First-principles data

S-doped GaAs (F-43m, 6.25% of As sites substituted, 1.4×10²¹ cm⁻³), periodic array of neutral dopants, at the undoped r2SCAN lattice, no spin-orbit coupling by r²SCAN (remark: not checked against measurements) -> shift of the valence band edge on doping (aligned at the host's cores) -0.152 eV, spectral weight kept by the valence band edge 95 %, share of the valence band edge on S 2.6 %, shift of the conduction band edge on doping (aligned at the host's cores) -0.247 eV, spectral weight kept by the conduction band edge 94 %, share of the conduction band edge on S 4.0 %
2H-WS2 (P63/mmc) with Ta on 12.5% of the W sites (2.3×10²¹ cm⁻³), bulk layered crystal, periodic array of neutral dopants, at the undoped r2SCAN+rVV10 lattice, no spin-orbit coupling by TASK on r2SCAN+rVV10 geometries (remark: not checked against measurements) -> shift of the valence band edge on doping (aligned at the host's cores) 0.264 eV, spectral weight kept by the valence band edge 92 %, share of the valence band edge on Ta 10 %, shift of the conduction band edge on doping (aligned at the host's cores) 0.098 eV, spectral weight kept by the conduction band edge 90 %, share of the conduction band edge on Ta 1.5 %
GaN (P63mc) with Mg on 2.78% of the Ga sites (1.2×10²¹ cm⁻³), periodic array of neutral dopants, at the undoped r2SCAN lattice, no spin-orbit coupling by TASK on r2SCAN geometries (remark: not checked against measurements) -> shift of the valence band edge on doping (aligned at the host's cores) 0.061 eV, spectral weight kept by the valence band edge 94 %, share of the valence band edge on Mg 0.5 %, shift of the conduction band edge on doping (aligned at the host's cores) 0.102 eV, spectral weight kept by the conduction band edge 98 %, share of the conduction band edge on Mg 0.2 %
2H-WSe₂:V (P63/mmc, [V] = 3.2×10²⁰ cm⁻³, 2% of W sites), bulk layered crystal, periodic array of neutral dopants, at the undoped r2SCAN+rVV10 lattice, no spin-orbit coupling by LAK on r2SCAN+rVV10 geometries (remark: not checked against measurements) -> shift of the valence band edge on doping (aligned at the host's cores) 0.055 eV, spectral weight kept by the valence band edge 96 %, share of the valence band edge on V 5.8 %, shift of the conduction band edge on doping (aligned at the host's cores) 0.019 eV, spectral weight kept by the conduction band edge 99 %, share of the conduction band edge on V 1.9 %